Formula; Case; Method; Remark; ¹⁷O quadrupole coupling constant (C_Q) [MHz]
amorphous InGaZnO4 (cooled at 270 K/ps); "O atom (bonded to 2 Ga and 1 Zn; 3.66 Å from the defect) at interstitial H (charge +1; as a hydroxyl; nearest metals Zn at 2.5 Å, Zn at 2.5 Å, In at 2.7 Å, Ga at 3.0 Å and Ga at 3.0 Å)"; LAK on r2SCAN geometries; "such values missed their lab check; a learned potential made the glass"; 4.80